Simulation summary

Within r²SCAN+rVV10, a-Te0.49S0.38Sb0.13 (remark: a learned potential made the glass; this method failed its lab check; its conductivities tend to be low) is found to have an Allen–Feldman thermal conductivity κAF at T = 100 K of 0.136 W/m·K, an Allen–Feldman thermal conductivity κAF at T = 150 K of 0.142 W/m·K, an Allen–Feldman thermal conductivity κAF at T = 200 K of 0.145 W/m·K, an Allen–Feldman thermal conductivity κAF at T = 250 K of 0.146 W/m·K, an Allen–Feldman thermal conductivity κAF at T = 400 K of 0.148 W/m·K and an Allen–Feldman thermal conductivity κAF at T = 500 K of 0.148 W/m·K.
a-Si0.59Al0.3Zr0.11O1.85 was studied in r²SCAN+rVV10 (remark: a learned potential made the glass; the cells have voids; this method failed its lab check; its conductivities tend to be low), where its Allen–Feldman thermal conductivity κAF at T = 600 K equals 1.01 W/m·K.
Within r²SCAN+rVV10, a-Hf0.61Nb0.39O2.2 (remark: a learned potential made the glass; this method failed its lab check; its conductivities tend to be low) is found to have an Allen–Feldman thermal conductivity κAF at T = 100 K of 0.367 W/m·K, an Allen–Feldman thermal conductivity κAF at T = 150 K of 0.511 W/m·K, an Allen–Feldman thermal conductivity κAF at T = 200 K of 0.623 W/m·K, an Allen–Feldman thermal conductivity κAF at T = 250 K of 0.706 W/m·K, an Allen–Feldman thermal conductivity κAF at T = 400 K of 0.847 W/m·K and an Allen–Feldman thermal conductivity κAF at T = 500 K of 0.893 W/m·K.
Within r²SCAN+rVV10, amorphous Ge25As14Se55Te6 (remark: a learned potential made the glass; this method failed its lab check; its conductivities tend to be low) is found to have an Allen–Feldman thermal conductivity κAF at T = 600 K of 0.153 W/m·K.
a-Zn0.63Ga0.37O1.19 was studied in r²SCAN+rVV10 (remark: a learned potential made the glass; this method failed its lab check; its conductivities tend to be low), where its Allen–Feldman thermal conductivity κAF at T = 600 K equals 0.854 W/m·K.
a-Si0.82P0.18O2.09 was studied in r²SCAN+rVV10 (remark: a learned potential made the glass; this method failed its lab check; its conductivities tend to be low), where its Allen–Feldman thermal conductivity κAF at T = 100 K equals 0.433 W/m·K, its Allen–Feldman thermal conductivity κAF at T = 150 K equals 0.605 W/m·K, its Allen–Feldman thermal conductivity κAF at T = 200 K equals 0.726 W/m·K, its Allen–Feldman thermal conductivity κAF at T = 250 K equals 0.815 W/m·K, its Allen–Feldman thermal conductivity κAF at T = 400 K equals 0.976 W/m·K and its Allen–Feldman thermal conductivity κAF at T = 500 K equals 1.04 W/m·K.
a-In0.37Hf0.25Ga0.2Zn0.18O1.54 was studied in r²SCAN+rVV10 (remark: a learned potential made the glass; this method failed its lab check; its conductivities tend to be low), where its Allen–Feldman thermal conductivity κAF at T = 100 K equals 0.424 W/m·K, its Allen–Feldman thermal conductivity κAF at T = 150 K equals 0.561 W/m·K, its Allen–Feldman thermal conductivity κAF at T = 200 K equals 0.658 W/m·K, its Allen–Feldman thermal conductivity κAF at T = 250 K equals 0.727 W/m·K, its Allen–Feldman thermal conductivity κAF at T = 400 K equals 0.835 W/m·K and its Allen–Feldman thermal conductivity κAF at T = 500 K equals 0.867 W/m·K.
Within r²SCAN+rVV10, a-Zn0.42Ga0.3Sn0.28O1.43 (remark: a learned potential made the glass; this method failed its lab check; its conductivities tend to be low) is found to have an Allen–Feldman thermal conductivity κAF at T = 600 K of 0.897 W/m·K.
a-Se0.67As0.33 was studied in r²SCAN+rVV10 (remark: a learned potential made the glass; this method failed its lab check; its conductivities tend to be low), where its Allen–Feldman thermal conductivity κAF at T = 100 K equals 0.138 W/m·K, its Allen–Feldman thermal conductivity κAF at T = 150 K equals 0.147 W/m·K, its Allen–Feldman thermal conductivity κAF at T = 200 K equals 0.151 W/m·K, its Allen–Feldman thermal conductivity κAF at T = 250 K equals 0.153 W/m·K, its Allen–Feldman thermal conductivity κAF at T = 400 K equals 0.155 W/m·K and its Allen–Feldman thermal conductivity κAF at T = 500 K equals 0.155 W/m·K.
a-La0.5Nb0.37Ba0.13O1.81 was studied in r²SCAN+rVV10 (remark: a learned potential made the glass; this method failed its lab check; its conductivities tend to be low), where its Allen–Feldman thermal conductivity κAF at T = 600 K equals 0.736 W/m·K.
amorphous Sn71Ga21In8 oxide was studied in r²SCAN+rVV10 (remark: a learned potential made the glass; this method failed its lab check; its conductivities tend to be low), where its Allen–Feldman thermal conductivity κAF at T = 100 K equals 0.447 W/m·K, its Allen–Feldman thermal conductivity κAF at T = 150 K equals 0.601 W/m·K, its Allen–Feldman thermal conductivity κAF at T = 200 K equals 0.710 W/m·K, its Allen–Feldman thermal conductivity κAF at T = 250 K equals 0.787 W/m·K, its Allen–Feldman thermal conductivity κAF at T = 400 K equals 0.909 W/m·K and its Allen–Feldman thermal conductivity κAF at T = 500 K equals 0.946 W/m·K.
Within r²SCAN+rVV10, a-S0.61Ge0.21Si0.18 (remark: a learned potential made the glass; this method failed its lab check; its conductivities tend to be low) is found to have an Allen–Feldman thermal conductivity κAF at T = 600 K of 0.230 W/m·K.
amorphous silicon magnesium oxynitride (Si0.77Mg0.23O1.038N0.488) was studied in r²SCAN+rVV10 (remark: a learned potential made the glass; this method failed its lab check; its conductivities tend to be low), where its Allen–Feldman thermal conductivity κAF at T = 100 K equals 0.467 W/m·K, its Allen–Feldman thermal conductivity κAF at T = 150 K equals 0.700 W/m·K, its Allen–Feldman thermal conductivity κAF at T = 200 K equals 0.870 W/m·K, its Allen–Feldman thermal conductivity κAF at T = 250 K equals 0.993 W/m·K, its Allen–Feldman thermal conductivity κAF at T = 400 K equals 1.21 W/m·K and its Allen–Feldman thermal conductivity κAF at T = 500 K equals 1.29 W/m·K.
Within r²SCAN+rVV10, amorphous Al55B45 oxide (remark: a learned potential made the glass; this method failed its lab check; its conductivities tend to be low) is found to have an Allen–Feldman thermal conductivity κAF at T = 100 K of 0.441 W/m·K, an Allen–Feldman thermal conductivity κAF at T = 150 K of 0.655 W/m·K, an Allen–Feldman thermal conductivity κAF at T = 200 K of 0.815 W/m·K, an Allen–Feldman thermal conductivity κAF at T = 250 K of 0.933 W/m·K, an Allen–Feldman thermal conductivity κAF at T = 400 K of 1.14 W/m·K and an Allen–Feldman thermal conductivity κAF at T = 500 K of 1.21 W/m·K.
a-Ge0.41Te0.31As0.28 was studied in r²SCAN+rVV10 (remark: a learned potential made the glass; this method failed its lab check; its conductivities tend to be low), where its Allen–Feldman thermal conductivity κAF at T = 100 K equals 0.163 W/m·K, its Allen–Feldman thermal conductivity κAF at T = 150 K equals 0.173 W/m·K, its Allen–Feldman thermal conductivity κAF at T = 200 K equals 0.177 W/m·K, its Allen–Feldman thermal conductivity κAF at T = 250 K equals 0.179 W/m·K, its Allen–Feldman thermal conductivity κAF at T = 400 K equals 0.181 W/m·K and its Allen–Feldman thermal conductivity κAF at T = 500 K equals 0.182 W/m·K.
amorphous Ti50Zr32La18 oxide was studied in r²SCAN+rVV10 (remark: a learned potential made the glass; this method failed its lab check; its conductivities tend to be low), where its Allen–Feldman thermal conductivity κAF at T = 100 K equals 0.453 W/m·K, its Allen–Feldman thermal conductivity κAF at T = 150 K equals 0.653 W/m·K, its Allen–Feldman thermal conductivity κAF at T = 200 K equals 0.799 W/m·K, its Allen–Feldman thermal conductivity κAF at T = 250 K equals 0.904 W/m·K, its Allen–Feldman thermal conductivity κAF at T = 400 K equals 1.07 W/m·K and its Allen–Feldman thermal conductivity κAF at T = 500 K equals 1.12 W/m·K.
Within r²SCAN+rVV10, a-Zr0.36Hf0.26Nb0.23Al0.15O2.04 (remark: a learned potential made the glass; this method failed its lab check; its conductivities tend to be low) is found to have an Allen–Feldman thermal conductivity κAF at T = 100 K of 0.425 W/m·K, an Allen–Feldman thermal conductivity κAF at T = 150 K of 0.607 W/m·K, an Allen–Feldman thermal conductivity κAF at T = 200 K of 0.745 W/m·K, an Allen–Feldman thermal conductivity κAF at T = 250 K of 0.846 W/m·K, an Allen–Feldman thermal conductivity κAF at T = 400 K of 1.01 W/m·K and an Allen–Feldman thermal conductivity κAF at T = 500 K of 1.06 W/m·K.
amorphous Hf57Al36Zr7 oxide was studied in r²SCAN+rVV10 (remark: a learned potential made the glass; this method failed its lab check; its conductivities tend to be low), where its Allen–Feldman thermal conductivity κAF at T = 100 K equals 0.387 W/m·K, its Allen–Feldman thermal conductivity κAF at T = 150 K equals 0.560 W/m·K, its Allen–Feldman thermal conductivity κAF at T = 200 K equals 0.698 W/m·K, its Allen–Feldman thermal conductivity κAF at T = 250 K equals 0.801 W/m·K, its Allen–Feldman thermal conductivity κAF at T = 400 K equals 0.975 W/m·K and its Allen–Feldman thermal conductivity κAF at T = 500 K equals 1.03 W/m·K.
a-Zn0.66Hf0.17Sn0.17O1.34 was studied in r²SCAN+rVV10 (remark: a learned potential made the glass; this method failed its lab check; its conductivities tend to be low), where its Allen–Feldman thermal conductivity κAF at T = 100 K equals 0.449 W/m·K, its Allen–Feldman thermal conductivity κAF at T = 150 K equals 0.594 W/m·K, its Allen–Feldman thermal conductivity κAF at T = 200 K equals 0.695 W/m·K, its Allen–Feldman thermal conductivity κAF at T = 250 K equals 0.766 W/m·K, its Allen–Feldman thermal conductivity κAF at T = 400 K equals 0.873 W/m·K and its Allen–Feldman thermal conductivity κAF at T = 500 K equals 0.905 W/m·K.
a-InWOx (In:W = 90:10) was studied in r²SCAN+rVV10 (remark: a learned potential made the glass; this method failed its lab check; its conductivities tend to be low), where its Allen–Feldman thermal conductivity κAF at T = 100 K equals 0.424 W/m·K, its Allen–Feldman thermal conductivity κAF at T = 150 K equals 0.554 W/m·K, its Allen–Feldman thermal conductivity κAF at T = 200 K equals 0.643 W/m·K, its Allen–Feldman thermal conductivity κAF at T = 250 K equals 0.703 W/m·K, its Allen–Feldman thermal conductivity κAF at T = 400 K equals 0.795 W/m·K and its Allen–Feldman thermal conductivity κAF at T = 500 K equals 0.821 W/m·K.
amorphous Hf85Lu9Sr6 oxide was studied in r²SCAN+rVV10 (remark: a learned potential made the glass; this method failed its lab check; its conductivities tend to be low), where its Allen–Feldman thermal conductivity κAF at T = 600 K equals 0.938 W/m·K.
Within r²SCAN+rVV10, amorphous silicon oxynitride (SiO1.854N0.098) (remark: a learned potential made the glass; the cells have voids; this method failed its lab check; its conductivities tend to be low) is found to have an Allen–Feldman thermal conductivity κAF at T = 600 K of 1.17 W/m·K.
Within r²SCAN+rVV10, a-Al0.61Sr0.25Ti0.14O1.45 (remark: a learned potential made the glass; this method failed its lab check; its conductivities tend to be low) is found to have an Allen–Feldman thermal conductivity κAF at T = 600 K of 1.12 W/m·K.
Within r²SCAN+rVV10, amorphous boron-nitrogen-hydrogen (39 at.% B, 26 at.% N and 35 at.% H, 2.630 g/cc) (remark: a learned potential made the glass; the glass is under strong stress; this method failed its lab check; its conductivities tend to be low) is found to have an Allen–Feldman thermal conductivity κAF at T = 600 K of 2.62 W/m·K.